Within ωB97X-D3(BJ), gaseous Si(NMe2)2(OMe)⁻ (singlet, anion of: bis(dimethylamido)(methoxo)silicon) is found to have a net Hirshfeld charge on the Si atom of 0.02 e, a net charge on each dimethylamido ligand from Hirshfeld population analysis of -0.35 e and a Hirshfeld charge of the OMe group of -0.32 e.

gaseous SiF⁺ (singlet, cation of: fluorosilylidyne radical) was studied in ωB97X-D3(BJ), where its net Hirshfeld charge on the Si atom equals 1.07 e and its net Hirshfeld charge on the F atom equals -0.07 e.

gaseous SiF3(SH) (name: trifluoro(sulfanyl)silane) was studied in ωB97X-D3(BJ), where its net Hirshfeld charge on the Si atom equals 0.55 e, its q_Hirshfeld per F atom equals -0.18 e and its sum of Hirshfeld atomic charges over the SH fragment equals 0.00 e.

gaseous SiHClI2⁺ (doublet, rearranged, cation of: chlorodiiodosilane) was studied in ωB97X-D3(BJ), where its net Hirshfeld charge on the Si atom equals 0.35 e, its net Hirshfeld charge on the H atom equals 0.00 e, its net Hirshfeld charge on the Cl atom equals 0.03 e, its q_Hirshfeld per I atom equals 0.31 e, its spin population (Hirshfeld) of the silicon atom equals 0.01 and its spin population (Hirshfeld) of the hydrogen atom equals 0.00.

gaseous SiH(NHtBu)2⁻ (singlet, anion of: bis(tert-butylamido)hydridosilicon) was studied in ωB97X-D3(BJ), where its net Hirshfeld charge on the Si atom equals -0.12 e, its Hirshfeld net atomic charge of the lone H substituent at the central Si equals -0.15 e and its Hirshfeld charge on each tert-butylamido ligand equals -0.37 e.

Within ωB97X-D3(BJ), gaseous SiH2(thf)⁻ (doublet, in loosely held pieces, anion of: dihydrido(tetrahydrofuran)silicon) is found to have a net Hirshfeld charge on the Si atom of -0.54 e and a spin population (Hirshfeld) of the silicon atom of 0.87.

gaseous SiBr2I (name: dibromoiodosilyl radical) was studied in ωB97X-D3(BJ), where its net Hirshfeld charge on the Si atom equals 0.19 e, its q_Hirshfeld per Br atom equals -0.08 e, its net Hirshfeld charge on the I atom equals -0.04 e, its spin population (Hirshfeld) of the silicon atom equals 0.60, its Hirshfeld spin on each Br equals 0.12 and its spin population (Hirshfeld) of the iodine atom equals 0.16.

gaseous Si(NCO)3⁻ (singlet, anion of: tris(isocyanato)silicon) was studied in ωB97X-D3(BJ), where its net Hirshfeld charge on the Si atom equals 0.17 e and its Hirshfeld charge on each isocyanato ligand equals -0.39 e.

Within ωB97X-D3(BJ), gaseous SiMeCl2 (name: dichloro(methyl)silicon) is found to have a net Hirshfeld charge on the Si atom of 0.29 e, a charge on the methyl ligand from Hirshfeld population analysis of -0.04 e, a q_Hirshfeld per Cl atom of -0.12 e, a spin population (Hirshfeld) of the silicon atom of 0.69, a Hirshfeld spin on the Me ligand of 0.11 and a Hirshfeld spin on each Cl of 0.10.

gaseous Si(O)MeCl⁻ (doublet, anion of: chloro(methyl)oxosilicon) was studied in ωB97X-D3(BJ), where its net Hirshfeld charge on the Si atom equals 0.11 e, its net Hirshfeld charge on the O atom equals -0.59 e, its charge on the methyl ligand from Hirshfeld population analysis equals -0.20 e, its net Hirshfeld charge on the Cl atom equals -0.32 e, its spin population (Hirshfeld) of the silicon atom equals 0.63 and its spin population (Hirshfeld) of the oxygen atom equals 0.16.

Within ωB97X-D3(BJ), gaseous SiCl3(OiPr)⁺ (doublet, cation of: trichloro(isopropoxy)silane) is found to have a net Hirshfeld charge on the Si atom of 0.43 e, a q_Hirshfeld per Cl atom of -0.01 e, a net charge on the O-i-Pr group from Hirshfeld population analysis of 0.58 e, a spin population (Hirshfeld) of the silicon atom of 0.01, a lowest Hirshfeld spin population among the chlorine atoms of 0.00 and a maximum Hirshfeld net spin (α − β) at any one chlorine centre of 0.02.

gaseous SiHF3⁺ (doublet, cation of: trifluorosilane) was studied in ωB97X-D3(BJ), where its net Hirshfeld charge on the Si atom equals 0.93 e, its net Hirshfeld charge on the H atom equals 0.28 e, its q_Hirshfeld per F atom equals -0.07 e, its spin population (Hirshfeld) of the silicon atom equals 0.23, its spin population (Hirshfeld) of the hydrogen atom equals 0.64 and its Hirshfeld spin on each F equals 0.04.

gaseous SiCl2(SMe)⁻ (singlet, anion of: dichloro(methanethiolato)silicon) was studied in ωB97X-D3(BJ), where its net Hirshfeld charge on the Si atom equals -0.07 e, its q_Hirshfeld per Cl atom equals -0.31 e and its Hirshfeld charge on the methanethiolato ligand equals -0.32 e.

Within ωB97X-D3(BJ), gaseous SiCpMe2⁻ (singlet, anion of: (cyclopentadienyl)dimethylsilicon) is found to have a net Hirshfeld charge on the Si atom of -0.08 e, a Hirshfeld charge of the cyclopentadienyl ligand of -0.45 e, a lowest net Hirshfeld charge of an individual CH₃ ligand of -0.24 e and a max. Hirshfeld charge on one Me ligand of -0.23 e.

Within ωB97X-D3(BJ), gaseous SiF3⁺ (singlet, cation of: silicon trifluoride) is found to have a net Hirshfeld charge on the Si atom of 1.15 e and a q_Hirshfeld per F atom of -0.05 e.

gaseous SiCpF2⁺ (singlet, rearranged, cation of: (cyclopentadienyl)difluorosilicon) was studied in ωB97X-D3(BJ), where its net Hirshfeld charge on the Si atom equals 0.71 e and its q_Hirshfeld per F atom equals -0.12 e.

Within ωB97X-D3(BJ), gaseous SiCl4(PMe3)⁻ (doublet, anion of: tetrachloro(trimethylphosphine)silicon) is found to have a net Hirshfeld charge on the Si atom of 0.12 e, a lowest Cl Hirshfeld atomic charge of -0.34 e, a Hirshfeld charge of the most positive chlorine atom of -0.23 e, a Hirshfeld charge on the trimethylphosphine ligand of 0.09 e, a spin population (Hirshfeld) of the silicon atom of 0.45 and a lowest Hirshfeld spin population among the chlorine atoms of 0.01.

Within ωB97X-D3(BJ), gaseous SiClI (name: chloroiodosilylene) is found to have a net Hirshfeld charge on the Si atom of 0.23 e, a net Hirshfeld charge on the Cl atom of -0.13 e and a net Hirshfeld charge on the I atom of -0.10 e.

gaseous Si(CF3)4⁻ (doublet, anion of: tetrakis(trifluoromethyl)silane) was studied in ωB97X-D3(BJ), where its net Hirshfeld charge on the Si atom equals 0.10 e, its least positive Hirshfeld charge on one trifluoromethyl ligand equals -0.32 e, its most positive Hirshfeld charge on one trifluoromethyl ligand equals -0.23 e, its spin population (Hirshfeld) of the silicon atom equals 0.57, its lowest Hirshfeld spin population on one trifluoromethyl ligand equals 0.02 and its highest Hirshfeld spin population on one trifluoromethyl ligand equals 0.20.

gaseous SiMe2(NH2)⁺ (singlet, cation of: amidodimethylsilicon) was studied in ωB97X-D3(BJ), where its net Hirshfeld charge on the Si atom equals 0.69 e, its Hirshfeld charge per methyl ligand equals 0.10 e and its net Hirshfeld charge on the amido (NH2) group equals 0.11 e.

gaseous Si(OMe)3(OAc)⁺ (doublet, cation of: (acetato)trimethoxysilane) was studied in ωB97X-D3(BJ), where its net Hirshfeld charge on the Si atom equals 0.63 e, its lowest Hirshfeld group charge among the methoxy ligands equals -0.03 e, its maximum Hirshfeld group charge q(OMe) of an individual methoxo ligand equals 0.12 e, its Hirshfeld charge on the acetato ligand equals 0.30 e, its spin population (Hirshfeld) of the silicon atom equals 0.01 and its minimum spin population on one MeO ligand (Hirshfeld) equals 0.01.

gaseous Si(NMe2)2(OEt) (name: bis(dimethylamido)(ethoxo)silicon) was studied in ωB97X-D3(BJ), where its net Hirshfeld charge on the Si atom equals 0.34 e, its lowest charge on any dimethylamino ligand from Hirshfeld population analysis equals -0.11 e, its highest Hirshfeld charge on an NMe2 ligand equals -0.08 e, its Hirshfeld partial charge of the ethoxo group equals -0.15 e, its spin population (Hirshfeld) of the silicon atom equals 0.66 and its lowest Hirshfeld spin population (Nα − Nβ) of one dimethylamido ligand equals 0.11.

gaseous SiH3(NC4H8)⁺ (doublet, cation of: (pyrrolidino)silane) was studied in ωB97X-D3(BJ), where its net Hirshfeld charge on the Si atom equals 0.48 e, its Hirshfeld net atomic charge of each hydrogen atom bonded only to the central silicon atom equals -0.03 e, its Hirshfeld charge on the pyrrolidino ligand equals 0.61 e, its spin population (Hirshfeld) of the silicon atom equals 0.04, its Hirshfeld Nα − Nβ for each terminal H on the central Si equals 0.03 and its Hirshfeld spin population on the pyrrolidino ligand equals 0.93.

Within ωB97X-D3(BJ), gaseous SiF3(O2CH) (name: trifluoro(formato)silane) is found to have a net Hirshfeld charge on the Si atom of 0.67 e, a q_Hirshfeld per F atom of -0.17 e and a Hirshfeld charge on the formato ligand of -0.15 e.

gaseous Si(NH2)⁻ (triplet, anion of: amidosilicon) was studied in ωB97X-D3(BJ) (remark: a ground state's spin is unsure; the ion is at best metastable), where its net Hirshfeld charge on the Si atom equals -0.71 e, its net Hirshfeld charge on the amido (NH2) group equals -0.29 e, its spin population (Hirshfeld) of the silicon atom equals 1.80 and its Hirshfeld spin density on the amido ligand equals 0.20.

gaseous SiH3(tBu) (name: (tert-butyl)silane) was studied in ωB97X-D3(BJ), where its net Hirshfeld charge on the Si atom equals 0.29 e, its Hirshfeld net atomic charge of each hydrogen atom bonded only to the central silicon atom equals -0.08 e and its Hirshfeld charge on the tert-butyl group equals -0.04 e.

Within ωB97X-D3(BJ), gaseous SiCl3(NHMe)⁻ (doublet, anion of: trichloro(methylamino)silane) is found to have a net Hirshfeld charge on the Si atom of 0.19 e, a lowest Cl Hirshfeld atomic charge of -0.36 e, a Hirshfeld charge of the most positive chlorine atom of -0.26 e, a Hirshfeld charge on the methylamido ligand of -0.24 e, a spin population (Hirshfeld) of the silicon atom of 0.55 and a lowest Hirshfeld spin population among the chlorine atoms of 0.07.

Within ωB97X-D3(BJ), gaseous Si(OH)2(OEt) (name: ethoxodihydroxosilicon) is found to have a net Hirshfeld charge on the Si atom of 0.40 e, a Hirshfeld group charge of each hydroxido ligand of -0.14 e, a Hirshfeld partial charge of the ethoxo group of -0.13 e, a spin population (Hirshfeld) of the silicon atom of 0.71, a Hirshfeld spin per OH ligand of 0.10 and a sum of Hirshfeld atomic spin populations over the ethoxide ligand of 0.10.

Within ωB97X-D3(BJ), gaseous SiCl2(AsH3)⁺ (doublet, cation of: (arsine)dichlorosilicon) is found to have a net Hirshfeld charge on the Si atom of 0.36 e, a q_Hirshfeld per Cl atom of 0.01 e, a Hirshfeld charge on the arsine ligand of 0.62 e, a spin population (Hirshfeld) of the silicon atom of 0.64, a Hirshfeld spin on each Cl of 0.11 and a Hirshfeld spin population on the arsine ligand of 0.13.

Within ωB97X-D3(BJ), gaseous Si(NEt2) (name: (diethylamido)silicon) is found to have a net Hirshfeld charge on the Si atom of 0.04 e, a Hirshfeld fragment charge q(NEt2) of -0.04 e, a spin population (Hirshfeld) of the silicon atom of 0.87 and a Hirshfeld spin on the diethylamide ligand of 0.13.

Within ωB97X-D3(BJ), gaseous SiMe3F (name: fluorotrimethylsilane) is found to have a net Hirshfeld charge on the Si atom of 0.45 e, a Hirshfeld charge per methyl ligand of -0.08 e and a net Hirshfeld charge on the F atom of -0.22 e.

Within ωB97X-D3(BJ), gaseous SiH⁺ (singlet, cation of: silylidyne radical) is found to have a net Hirshfeld charge on the Si atom of 1.01 e and a net Hirshfeld charge on the H atom of -0.01 e.